Relaxed structures from a DFT study of these cases:
- a Si dangling bond (backed by three N) with added O near the interface of Si3N4 on the polar faces of Al0.25Ga0.75N
- a Si dangling bond (backed by three N) near the interface of Si3N4 on the polar faces of Al0.25Ga0.75N

They can include metastable forms and reference structures, such as a clean host or a free molecule. Learned potentials proposed many of the starting structures, and made any amorphous part.

A periodic cell (Al20Ga55H20N146OSi50, charge -1), relaxed in r2SCAN:
292
Lattice="11.4786 0 0 -0.4415 11.4701 0 -0.3003 -0.2072 23.7841" pbc="T T T"
H 7.231 10.351 0.015
N 10.175 1.193 0.476
N 0.013 6.628 0.545
N 9.15 4.409 0.691
N 6.042 5.063 0.711
N 6.966 1.99 0.784
N 3.802 2.701 0.84
N 2.1 8.894 0.837
N 10.539 9.678 0.814
N 4.285 11.075 0.785
N 0.714 3.506 0.852
N 8.275 7.378 0.903
N 5.214 8.047 0.907
N 1.613 0.409 0.958
N 3.059 5.796 0.97
N 7.443 10.431 1
Ga 8.722 2.497 1.231
Ga 10.112 7.854 1.318
Al 9.225 10.966 1.302
Ga 6.511 0.285 1.418
Ga 3.339 0.881 1.443
Al 0.378 1.668 1.359
Ga 5.66 3.205 1.366
Ga 10.927 4.874 1.399
Ga 7.795 5.579 1.412
Al 4.726 6.279 1.428
Ga 1.756 7.047 1.372
Al 0.815 10.18 1.408
Ga 2.544 4.083 1.453
Ga 6.956 8.638 1.523
Ga 3.877 9.326 1.489
N 8.771 2.514 3.244
N 9.207 10.936 3.223
N 0.336 1.75 3.273
N 5.641 3.33 3.333
N 10.944 4.845 3.311
N 7.798 5.548 3.343
N 10.08 7.841 3.281
N 0.839 10.072 3.32
N 6.507 0.21 3.366
N 3.472 0.952 3.386
N 2.552 4.049 3.402
N 4.803 6.33 3.359
N 1.711 7.114 3.371
N 6.926 8.616 3.436
N 3.875 9.319 3.417
Ga 1.663 0.442 3.914
Ga 10.074 1.24 3.936
Ga 6.976 2.02 3.914
Ga 9.177 4.289 3.935
Al 3.021 5.827 3.905
Ga 10.524 9.647 3.919
Ga 3.886 2.755 3.976
Ga 0.782 3.515 3.962
Al 6.065 5.061 3.958
Ga -0.056 6.61 3.985
Ga 8.308 7.342 3.957
Al 5.196 8.077 4.001
Al 2.117 8.855 3.991
Ga 7.435 10.435 3.956
Ga 4.326 11.141 4.028
N 6.093 5.043 5.844
N 2.984 5.843 5.836
N 1.678 0.461 5.886
N 10.081 1.228 5.887
N 6.972 1.962 5.888
N 3.883 2.752 5.919
N 0.76 3.544 5.915
N 9.236 4.302 5.887
N -0.047 6.559 5.935
N 8.32 7.359 5.896
N 5.178 8.13 5.882
N 2.15 8.853 5.891
N 10.519 9.652 5.87
N 7.408 10.457 5.909
N 4.356 11.13 5.978
Al 6.535 0.217 6.521
Ga 8.746 2.502 6.504
Ga 5.656 3.261 6.526
Ga 2.556 4.052 6.514
Al 10.967 4.802 6.514
Ga 7.858 5.558 6.487
Ga 4.759 6.318 6.505
Al 1.708 7.094 6.481
Ga 10.097 7.874 6.52
Ga 6.964 8.644 6.492
Al 3.881 9.366 6.515
Ga 0.815 10.145 6.541
Ga 9.196 10.917 6.535
Ga 3.441 0.966 6.555
Ga 0.37 1.739 6.552
N 6.531 0.221 8.423
N 8.749 2.505 8.445
N 10.983 4.79 8.408
N 7.819 5.554 8.421
N 1.719 7.095 8.369
N 6.941 8.628 8.435
N 3.916 9.331 8.402
N 3.415 1.005 8.515
N 0.408 1.705 8.519
N 5.623 3.286 8.482
N 2.604 4.007 8.474
N 4.821 6.314 8.462
N 10.098 7.913 8.459
N 0.835 10.193 8.508
N 9.204 10.917 8.484
Ga 9.193 4.314 9.026
Al 6.101 5.033 9.046
Ga -0.049 6.603 9.015
Ga 8.31 7.359 9.007
Al 5.218 8.089 9.014
Ga 10.08 1.238 9.105
Ga 6.974 2.002 9.09
Al 3.892 2.76 9.103
Ga 0.837 3.52 9.131
Ga 3.015 5.814 9.084
Ga 2.145 8.86 9.099
Ga 7.42 10.413 9.078
Ga 4.304 11.139 9.058
Al 1.709 0.456 9.157
Ga 10.55 9.694 9.185
N 9.195 4.315 10.946
N 6.129 5.001 10.937
N -0.024 6.643 10.932
N 8.347 7.378 10.912
N 5.216 8.085 10.893
N 10.067 1.299 11.046
N 3.902 2.769 10.999
N 2.963 5.844 11.027
N 7.428 10.418 11.036
N 4.265 11.057 10.994
N 1.677 0.458 11.068
N 7.04 1.988 11.057
N 0.822 3.5 11.129
N 2.175 8.814 11.057
N 10.55 9.755 11.198
Ga 10.969 4.87 11.527
Ga 6.989 8.598 11.547
Ga 6.462 0.176 11.592
Al 0.353 1.71 11.647
Al 8.787 2.583 11.579
Ga 5.666 3.232 11.64
Ga 7.86 5.621 11.586
Ga 4.782 6.274 11.551
Ga 10.099 7.9 11.605
Al 3.931 9.271 11.576
Ga 3.462 0.968 11.708
Al 1.663 7.077 11.653
Ga 2.611 4.065 11.802
Ga 9.129 11.029 11.757
Ga 0.936 10.129 11.86
H 0.241 1.507 13.223
H 3.641 1.104 13.274
N 6.115 0.049 13.426
N 8.963 2.947 13.383
N 5.02 6.123 13.44
N 7.001 8.288 13.426
N 10.809 5.202 13.451
N 8.086 5.765 13.498
N 1.387 7.173 13.508
N 9.998 7.814 13.498
N 4.069 8.722 13.49
N 5.595 3.154 13.73
N 2.975 4.296 13.669
N 9.044 -0.001 13.796
N 1.551 9.864 13.772
H 6.569 3.412 13.933
H 0 4.535 13.874
Si 9.167 4.566 13.94
H 4.267 9.648 13.904
Si 8.402 7.414 14.011
Si 5.497 7.642 14.009
Si -0.198 6.845 14.12
Si 4.576 4.682 14.24
Si 2.379 8.384 14.249
H 0.484 2.659 14.309
H 9.341 10.971 14.35
Si 5.651 1.375 14.478
Si 6.978 11.195 14.487
Si 8.873 1.727 14.569
N 0.58 3.407 15.008
Si 2.203 3.927 15.145
Si 0.913 10.598 15.117
N 7.3 1.397 15.159
N 1.541 0.802 15.382
N 10.684 10.64 15.54
N 9.231 4.316 15.606
N 3.39 2.757 15.717
N 5.694 7.682 15.702
N 8.471 7.839 15.724
N 4.683 0.494 15.76
N 10.13 1.837 15.764
N 6.615 10.186 15.785
N -0.361 6.782 15.877
N 2.798 8.146 15.884
Si 10.65 3.458 16.037
N 4.748 4.85 15.968
Si -0.08 0.797 16.147
Si 3.039 1.197 16.142
H 9.056 5.099 16.221
N 1.996 5.261 16.264
Si 7.032 8.584 16.288
Si 4.337 7.933 16.66
Si 9.818 7.559 16.762
N 1.295 10.013 16.766
Si 5.268 10.863 16.766
Si 4.551 3.375 16.861
H 6.444 2.087 16.968
Si 0.55 5.742 17.014
Si 3.491 5.47 17.129
Si -0.351 10.18 17.159
N 4.25 9.591 17.342
Si 2.535 9.128 17.445
N -0.376 4.196 17.485
N 5.7 2.372 17.609
H 6.859 6 17.683
N 2.586 1.371 17.782
N 10.319 8.891 17.804
N -0.143 0.299 17.869
N 3.941 6.866 17.873
N 6.837 0.107 18.037
N 9.443 6.409 17.969
N 7.066 8.75 18.002
N 3.515 4.027 18.08
H 2.047 0.624 18.193
N 0.685 6.695 18.478
H 8.735 2.15 18.563
Si 7.957 5.967 18.663
Si 7.353 10.341 18.738
Si 2.715 2.741 18.797
Si 10.093 3.877 18.928
Si 5.889 1.249 19.024
N 9.661 2.197 18.98
N 8.388 4.415 19.248
N 2.123 8.852 19.204
Si 10.354 0.663 19.272
Si 10.628 6.495 19.257
N 8.97 10.65 19.355
Si 6.459 8.095 19.547
Si 10.106 9.275 19.502
N 4.972 -0.136 19.831
Si 1.741 7.23 19.782
N 3.902 2.21 19.912
N 1.376 3.026 19.878
N 10.978 4.953 19.962
N 5.485 4.79 20.077
N 7.485 6.853 20.091
N 9.905 7.748 20.181
N 4.897 7.911 20.216
N 6.633 9.723 20.174
N 6.473 2.395 20.269
Si 7.124 4.008 20.326
N 2.66 5.848 20.307
N 2.127 0.295 20.364
Si 1.702 10.033 20.444
Si 1.179 4.651 20.535
N -0.044 9.871 20.469
Si 3.765 0.68 20.646
Si 4.957 3.25 20.631
Si 4.449 6.201 20.584
Si 4.777 9.694 20.69
Si 1.123 1.577 20.914
N 10.977 0.929 20.998
H -0.402 10.686 20.979
Si 8.683 7.358 21.314
H 0.168 8.193 21.348
N 0.717 7.337 21.415
N 3.117 9.841 21.563
Si 7.25 10.064 21.77
N 8.361 0.256 22.007
N 7.302 4.356 22.068
N 0.765 4.806 22.235
N 9.535 6.015 22.218
O 4.967 6.147 22.202
N 8.204 8.725 22.185
H 7.541 0.821 22.257
N 4.027 0.897 22.333
N 4.49 3.535 22.263
N 5.527 10.136 22.285
Si 9.787 1.244 22.363
N 1.627 2.256 22.424
N 10.066 3.025 22.386
Si -0.169 6.232 22.497
Si 8.923 4.409 22.702
Si 5.656 4.747 22.747
Si 4.029 10.796 22.817
Si 3.381 2.36 22.906
Si 0.333 3.325 22.911
H 1.876 8.664 23.598
H 10.187 9.444 23.573
H 7.924 7.35 23.676
H 4.937 7.844 23.667

A periodic cell (Al20Ga55H20N146OSi50, charge -1), relaxed in r2SCAN:
292
Lattice="11.4786 0 0 -0.4415 11.4701 0 -0.3003 -0.2072 23.7841" pbc="T T T"
H 7.397 10.368 0.014
N 10.181 1.192 0.478
N 0.02 6.63 0.543
N 9.151 4.412 0.694
N 6.044 5.066 0.703
N 6.967 1.99 0.769
N 3.808 2.703 0.843
N 10.55 9.685 0.832
N 4.27 11.077 0.788
N 0.722 3.51 0.858
N 8.287 7.385 0.918
N 5.234 8.09 0.93
N 2.105 8.901 0.854
N 1.62 0.413 0.959
N 3.073 5.809 0.962
N 7.471 10.438 1.016
Ga 8.717 2.503 1.244
Ga 10.117 7.859 1.331
Al 9.244 10.968 1.344
Ga 6.521 0.28 1.412
Al 0.388 1.673 1.369
Ga 5.667 3.217 1.372
Ga 10.931 4.879 1.405
Ga 7.79 5.592 1.416
Al 4.746 6.374 1.377
Ga 1.771 7.056 1.378
Al 0.83 10.182 1.425
Ga 3.34 0.886 1.47
Ga 2.563 4.107 1.459
Ga 6.911 8.627 1.526
Ga 3.921 9.28 1.497
N 8.775 2.517 3.248
N 9.223 10.947 3.249
N 0.343 1.756 3.28
N 5.649 3.329 3.334
N 10.948 4.849 3.315
N 7.802 5.553 3.346
N 10.092 7.845 3.291
N 0.843 10.082 3.335
N 6.513 0.212 3.361
N 3.475 0.962 3.401
N 2.558 4.056 3.405
N 4.803 6.323 3.364
N 1.718 7.12 3.378
N 3.865 9.343 3.447
N 6.957 8.631 3.462
Ga 1.668 0.447 3.93
Ga 10.083 1.25 3.949
Ga 6.978 2.019 3.919
Ga 9.178 4.297 3.938
Al 3.037 5.836 3.905
Ga 10.533 9.649 3.935
Ga 3.892 2.765 3.982
Ga 0.79 3.523 3.965
Al 6.062 5.07 3.955
Ga -0.045 6.614 3.991
Ga 8.315 7.351 3.963
Al 5.204 8.083 3.963
Al 2.124 8.863 4.001
Ga 7.443 10.437 3.965
Ga 4.331 11.143 4.034
N 6.098 5.044 5.847
N 2.986 5.847 5.842
N 1.682 0.466 5.899
N 10.086 1.235 5.899
N 6.976 1.965 5.893
N 3.887 2.758 5.925
N 0.764 3.548 5.92
N 9.24 4.304 5.891
N -0.043 6.561 5.942
N 8.328 7.36 5.905
N 5.183 8.133 5.87
N 2.148 8.856 5.904
N 10.524 9.655 5.884
N 7.412 10.467 5.921
N 4.362 11.139 5.988
Al 6.539 0.221 6.528
Ga 8.748 2.507 6.508
Ga 5.66 3.267 6.528
Ga 2.561 4.059 6.516
Al 10.971 4.805 6.517
Ga 7.862 5.561 6.488
Ga 4.766 6.328 6.495
Al 1.712 7.097 6.486
Ga 10.101 7.875 6.527
Ga 6.964 8.646 6.482
Al 3.888 9.368 6.506
Ga 0.82 10.148 6.55
Ga 9.199 10.921 6.541
Ga 3.446 0.971 6.559
Ga 0.375 1.745 6.559
N 6.533 0.224 8.431
N 10.985 4.792 8.413
N 7.822 5.556 8.426
N 1.72 7.097 8.376
N 6.944 8.63 8.434
N 3.919 9.334 8.401
N 3.417 1.008 8.522
N 0.41 1.708 8.528
N 8.751 2.508 8.451
N 5.625 3.288 8.487
N 2.606 4.01 8.479
N 4.824 6.317 8.461
N 10.101 7.915 8.467
N 0.838 10.197 8.519
N 9.207 10.921 8.492
Ga 9.194 4.316 9.028
Al 6.102 5.037 9.044
Ga -0.047 6.605 9.018
Ga 8.31 7.363 9.006
Al 5.221 8.092 9.011
Ga 10.082 1.241 9.108
Ga 6.975 2.005 9.092
Al 3.894 2.762 9.103
Ga 0.839 3.523 9.133
Ga 3.019 5.818 9.081
Ga 2.149 8.862 9.098
Ga 7.422 10.413 9.076
Ga 4.306 11.14 9.056
Al 1.712 0.46 9.162
Ga 10.552 9.696 9.187
N 6.129 5.003 10.938
N -0.025 6.644 10.937
N 8.346 7.38 10.915
N 5.217 8.087 10.894
N 3.902 2.771 11.002
N 9.194 4.316 10.951
N 2.963 5.846 11.028
N 7.428 10.418 11.038
N 4.265 11.058 10.995
N 1.68 0.462 11.078
N 10.068 1.301 11.052
N 7.039 1.988 11.062
N 0.822 3.502 11.134
N 2.175 8.815 11.06
N 10.551 9.756 11.203
Ga 10.968 4.871 11.527
Ga 4.782 6.276 11.548
Ga 6.988 8.599 11.547
Ga 6.463 0.174 11.59
Al 8.787 2.583 11.58
Ga 5.667 3.235 11.636
Ga 7.86 5.622 11.584
Ga 10.098 7.902 11.606
Al 3.93 9.272 11.574
Ga 3.467 0.971 11.707
Al 0.353 1.713 11.651
Al 1.663 7.078 11.652
Ga 2.611 4.067 11.798
Ga 9.129 11.03 11.753
Ga 0.936 10.13 11.858
H 0.236 1.51 13.228
H 3.672 1.114 13.277
N 6.111 0.038 13.425
N 8.958 2.946 13.386
N 5.017 6.123 13.441
N 6.997 8.29 13.431
N 10.804 5.202 13.453
N 8.081 5.766 13.5
N 1.385 7.171 13.51
N 9.994 7.814 13.502
N 4.065 8.72 13.494
N 5.591 3.153 13.73
N 2.972 4.295 13.668
N 9.036 0 13.8
N 1.548 9.862 13.777
H 6.565 3.408 13.936
H -0.004 4.536 13.873
Si 9.162 4.566 13.939
H 4.264 9.649 13.903
Si 8.397 7.412 14.011
Si 5.492 7.642 14.009
Si -0.202 6.844 14.118
Si 4.573 4.681 14.234
Si 2.376 8.382 14.249
H 0.478 2.656 14.303
H 9.334 10.97 14.35
Si 5.638 1.368 14.466
Si 6.972 11.192 14.488
Si 8.862 1.725 14.569
N 0.577 3.4 15.006
Si 2.199 3.922 15.14
Si 0.902 10.591 15.118
N 7.288 1.393 15.157
N 1.529 0.796 15.386
N 10.672 10.636 15.542
N 9.229 4.316 15.606
N 3.384 2.75 15.714
N 5.687 7.681 15.706
N 8.463 7.833 15.729
N 4.672 0.486 15.756
N 10.119 1.834 15.768
N 6.611 10.186 15.793
N -0.364 6.778 15.878
N 2.792 8.143 15.888
Si 10.645 3.454 16.032
N 4.743 4.847 15.964
Si -0.093 0.792 16.147
Si 3.032 1.189 16.135
H 9.06 5.102 16.22
N 1.993 5.254 16.264
Si 7.025 8.582 16.29
Si 4.331 7.927 16.663
Si 4.551 3.37 16.85
Si 9.812 7.551 16.76
N 1.28 10.005 16.77
Si 5.254 10.859 16.761
H 6.446 2.082 16.959
Si 0.548 5.738 17.009
Si 3.488 5.46 17.127
Si -0.365 10.174 17.159
Si 2.525 9.122 17.44
N 4.24 9.587 17.351
N -0.376 4.187 17.482
N 5.703 2.373 17.598
H 6.855 5.998 17.685
N 2.582 1.35 17.78
N 10.3 8.889 17.803
N -0.158 0.289 17.874
N 3.938 6.855 17.876
N 6.802 0.104 18.047
N 9.442 6.4 17.969
N 7.056 8.751 18.009
N 3.514 4.014 18.075
H 2.008 0.619 18.172
N 0.683 6.695 18.472
H 8.734 2.145 18.562
Si 7.956 5.958 18.662
Si 7.33 10.344 18.737
Si 2.728 2.721 18.789
Si 10.094 3.869 18.924
Si 5.859 1.265 19.026
N 9.657 2.19 18.985
N 8.391 4.409 19.246
N 2.124 8.845 19.209
Si 10.346 0.657 19.279
Si 10.633 6.479 19.254
N 8.948 10.644 19.372
Si 6.462 8.088 19.549
Si 10.091 9.262 19.497
Si 1.736 7.218 19.784
N 3.966 2.161 19.856
N 1.415 3.01 19.894
N 4.533 11.284 19.884
N 5.49 4.766 20.047
N 10.991 4.936 19.955
N 7.485 6.847 20.094
N 9.91 7.732 20.176
N 4.891 7.895 20.205
N 6.612 9.727 20.186
N 6.488 2.378 20.273
Si 7.133 3.994 20.326
N 2.656 5.833 20.296
N 2.122 0.284 20.368
Si 1.675 10.021 20.439
Si 1.19 4.639 20.537
N -0.063 9.868 20.461
Si 3.759 0.662 20.641
Si 4.97 3.234 20.625
Si 4.445 6.168 20.571
Si 4.72 9.644 20.649
Si 1.119 1.568 20.924
N 10.972 0.92 21.006
H -0.419 10.684 20.974
Si 8.698 7.329 21.31
H 0.164 8.177 21.343
N 0.72 7.326 21.407
N 3.086 9.813 21.579
Si 7.343 10.057 21.723
N 8.351 0.245 22.023
N 7.304 4.349 22.062
N 4.486 3.518 22.246
N 0.771 4.796 22.232
N 9.542 6.002 22.212
O 4.966 6.116 22.166
N 8.238 8.72 22.165
H 7.538 0.791 22.336
N 4.025 0.89 22.325
N 5.489 9.99 22.339
Si 9.793 1.245 22.389
N 1.628 2.243 22.432
N 10.069 3.02 22.389
Si -0.158 6.225 22.508
Si 8.922 4.401 22.71
Si 5.654 4.743 22.75
Si 3.914 10.791 22.844
Si 3.379 2.36 22.918
Si 0.338 3.322 22.923
H 5.41 9.106 22.886
H 1.89 8.658 23.619
H 10.206 9.461 23.592
H 7.92 7.332 23.693

A periodic cell (Al20Ga55H20N146OSi50, charge +1), relaxed in r2SCAN:
292
Lattice="11.4786 0 0 -0.4415 11.4701 0 -0.3003 -0.2072 23.7841" pbc="T T T"
H 7.182 10.308 0.052
N 10.148 1.144 0.493
N -0.018 6.581 0.571
N 6.937 1.945 0.813
N 9.156 4.36 0.753
N 5.964 5.043 0.812
N 10.51 9.633 0.837
N 4.26 11.044 0.837
N 3.778 2.665 0.865
N 0.698 3.465 0.871
N 8.241 7.327 0.933
N 5.175 8.009 0.943
N 2.071 8.858 0.87
N 1.589 0.37 0.966
N 3.021 5.766 0.982
N 7.411 10.388 1.031
Ga 8.692 2.476 1.259
Ga 10.075 7.809 1.341
Al 9.197 10.923 1.324
Al 0.351 1.627 1.378
Ga 5.637 3.171 1.408
Ga 10.903 4.823 1.436
Ga 7.764 5.519 1.428
Ga 1.722 7.014 1.4
Al 0.786 10.143 1.431
Ga 6.492 0.252 1.472
Ga 3.305 0.851 1.48
Ga 2.518 4.054 1.476
Al 4.675 6.251 1.488
Ga 3.844 9.287 1.533
Ga 6.925 8.589 1.551
N 9.181 10.902 3.243
N 0.313 1.716 3.291
N 8.744 2.48 3.271
N 10.929 4.811 3.346
N 10.054 7.807 3.304
N 0.815 10.043 3.343
N 6.483 0.178 3.408
N 3.444 0.922 3.416
N 5.617 3.293 3.369
N 2.531 4.021 3.425
N 7.773 5.514 3.371
N 4.764 6.306 3.408
N 1.686 7.085 3.399
N 6.897 8.583 3.464
N 3.849 9.292 3.454
Ga 1.636 0.41 3.935
Ga 10.048 1.209 3.946
Ga 6.955 1.991 3.942
Ga 9.153 4.258 3.948
Al 2.99 5.798 3.938
Ga 10.499 9.614 3.931
Ga 3.862 2.727 3.997
Ga 0.762 3.482 3.977
Al 6.039 5.032 3.976
Ga -0.08 6.578 4.002
Ga 8.28 7.305 3.969
Al 5.17 8.051 4.033
Al 2.091 8.826 4.014
Ga 7.412 10.4 3.976
Ga 4.301 11.113 4.053
N 1.658 0.434 5.91
N 10.058 1.205 5.9
N 6.952 1.939 5.916
N 3.863 2.728 5.94
N 0.741 3.518 5.931
N 9.215 4.275 5.905
N 6.069 5.02 5.866
N 2.96 5.818 5.869
N 8.296 7.335 5.912
N 5.156 8.111 5.917
N 2.13 8.829 5.918
N 10.499 9.629 5.887
N 7.386 10.434 5.93
N -0.067 6.533 5.957
N 4.335 11.108 6.005
Al 6.515 0.196 6.532
Ga 0.345 1.716 6.548
Ga 8.726 2.479 6.512
Ga 5.636 3.239 6.535
Ga 2.534 4.022 6.52
Al 10.945 4.773 6.515
Ga 7.84 5.531 6.486
Ga 4.742 6.297 6.512
Al 1.685 7.072 6.491
Ga 10.073 7.848 6.513
Ga 6.949 8.623 6.5
Al 3.859 9.349 6.532
Ga 0.795 10.118 6.545
Ga 9.174 10.896 6.532
Ga 3.423 0.945 6.56
N 6.513 0.211 8.441
N 10.962 4.763 8.416
N 7.805 5.533 8.426
N 1.699 7.08 8.39
N 3.898 9.325 8.434
N 3.403 0.992 8.525
N 0.387 1.689 8.516
N 8.732 2.485 8.461
N 5.607 3.272 8.499
N 2.587 3.984 8.487
N 4.81 6.306 8.48
N 10.077 7.889 8.455
N 6.933 8.617 8.452
N 0.82 10.167 8.531
N 9.183 10.904 8.486
Ga 9.17 4.293 9.025
Al 6.092 5.018 9.039
Ga -0.079 6.575 8.989
Ga 8.294 7.332 8.992
Al 5.212 8.085 9.007
Al 1.693 0.451 9.125
Ga 10.067 1.22 9.096
Ga 6.958 1.993 9.093
Al 3.881 2.743 9.104
Ga 0.817 3.497 9.119
Ga 3.005 5.791 9.055
Ga 2.134 8.839 9.092
Ga 10.515 9.667 9.147
Ga 7.402 10.408 9.073
Ga 4.293 11.142 9.065
N 6.123 5.004 10.937
N -0.055 6.612 10.913
N 8.342 7.35 10.904
N 5.221 8.11 10.899
N 1.663 0.467 11.025
N 10.063 1.28 11.046
N 3.898 2.758 11.013
N 9.172 4.299 10.957
N 2.961 5.832 11.005
N 7.408 10.432 11.048
N 4.264 11.077 11.021
N 7.028 1.997 11.077
N 0.807 3.484 11.134
N 2.172 8.794 11.133
N 10.507 9.726 11.163
Ga 10.945 4.84 11.509
Ga 4.779 6.297 11.486
Ga 7.02 8.601 11.507
Al 3.944 9.305 11.539
Ga 6.457 0.202 11.615
Al 0.343 1.695 11.638
Al 8.787 2.56 11.573
Ga 5.659 3.247 11.631
Ga 7.852 5.608 11.596
Al 1.632 7.017 11.571
Ga 10.085 7.873 11.583
Ga 3.434 0.968 11.72
Ga 0.85 10.171 11.725
Ga 9.119 11.017 11.731
Ga 2.599 4.051 11.756
H 0.285 1.41 13.217
H 3.512 1.073 13.284
N 9.034 2.89 13.377
N 5.05 6.213 13.366
N 7.133 8.317 13.395
N 6.155 0.171 13.482
N 10.78 5.14 13.455
N 8.086 5.738 13.541
N 1.258 7.06 13.46
N 10.008 7.787 13.485
N 2.954 4.365 13.619
N 4.428 8.942 13.556
N 1.382 9.934 13.642
N 9.087 -0.027 13.828
N 5.619 3.27 13.805
H -0.017 4.465 13.848
H 4.756 9.898 13.8
H 6.584 3.601 13.942
Si 9.16 4.508 13.942
Si 8.445 7.4 14.027
Si 5.683 7.651 13.957
Si 1.986 8.428 13.957
Si -0.298 6.75 14.13
Si 4.517 4.828 14.177
H 0.529 2.534 14.274
H 9.37 10.907 14.347
Si 7.022 11.251 14.524
Si 5.797 1.527 14.55
Si 8.992 1.694 14.585
N 3.507 8.479 14.637
N 0.617 3.307 14.945
Si 2.187 3.942 15.079
N 7.421 1.446 15.223
Si 1.024 10.543 15.167
N 1.7 0.711 15.529
N 9.262 4.208 15.598
N 10.824 10.567 15.609
N 3.456 2.886 15.719
N 5.777 7.703 15.68
N 8.491 7.884 15.738
N 10.239 1.738 15.809
N 6.62 10.241 15.818
N 4.826 0.721 15.863
N 4.542 5.176 15.89
N -0.414 6.771 15.887
Si 10.714 3.38 16.006
Si 0.028 0.703 16.244
Si 3.162 1.317 16.197
N 1.822 5.269 16.159
Si 4.285 8.234 16.189
H 9.062 4.954 16.252
Si 7.066 8.629 16.316
N 1.425 9.594 16.687
Si 4.565 3.708 16.782
Si 9.804 7.568 16.794
Si 5.287 10.959 16.765
H 6.704 2.679 16.855
Si 0.433 5.702 17.035
Si 3.243 5.671 16.974
N 3.268 7.36 17.243
N 4.177 9.671 17.165
Si -0.194 10.033 17.196
N 6.027 3.144 17.465
N -0.377 4.151 17.454
H 6.81 6.121 17.699
N 2.698 1.506 17.819
Si 2.643 8.95 17.755
N 0.033 0.169 17.944
N 10.352 8.85 17.859
N 3.498 4.254 18.036
N 9.434 6.4 17.975
N 7.057 8.772 18.021
N 6.723 0.113 18.115
H 8.99 1.95 18.136
H 2.1 0.795 18.224
N 0.656 6.63 18.534
Si 7.943 5.964 18.646
N 9.707 2.095 18.846
Si 2.877 2.861 18.845
Si 10.005 3.805 18.832
Si 7.329 10.325 18.8
N 8.277 4.296 18.857
Si 6.705 3.661 19.016
Si 10.41 0.606 19.286
Si 5.816 0.948 19.331
Si 10.584 6.434 19.292
N 2.1 8.805 19.388
N 8.96 10.632 19.35
Si 6.475 8.047 19.554
Si 10.085 9.232 19.551
N 4.132 2.12 19.872
N 1.516 3.017 19.912
N 5.468 4.638 19.9
N 10.87 4.841 19.933
Si 1.654 7.166 19.924
N 4.441 11.124 19.969
N 6.597 2.275 20.087
N 7.484 6.793 20.089
N 4.862 7.781 20.102
N 9.881 7.698 20.212
N 6.604 9.661 20.218
N 2.653 5.818 20.291
N 2.115 0.255 20.389
Si 1.107 4.589 20.538
Si 4.456 6.049 20.568
N -0.091 9.834 20.574
Si 1.652 9.995 20.606
Si 3.724 0.643 20.699
Si 5.218 3.167 20.781
Si 4.703 9.512 20.812
Si 1.123 1.562 20.93
N 10.97 0.931 20.981
H -0.457 10.664 21.056
Si 8.659 7.271 21.355
H 0.107 8.12 21.394
N 0.661 7.266 21.459
N 3.05 9.725 21.708
Si 7.227 9.985 21.824
N 8.329 0.183 22.047
O 4.966 6.022 22.14
N 0.713 4.75 22.225
N 9.499 5.947 22.235
N 8.173 8.648 22.204
N 4.541 3.453 22.3
N 7.217 4.286 22.306
N 5.481 10.008 22.343
H 7.547 0.717 22.45
N 4.021 0.844 22.359
Si 9.751 1.212 22.402
N 1.614 2.216 22.444
N 10.032 2.97 22.416
Si -0.234 6.157 22.554
Si 8.811 4.338 22.732
Si 5.707 4.697 22.849
Si 3.372 2.323 22.942
Si 0.288 3.272 22.936
Si 3.996 10.731 22.892
H 1.866 8.632 23.634
H 10.165 9.402 23.596
H 7.886 7.282 23.705
H 4.891 7.808 23.704
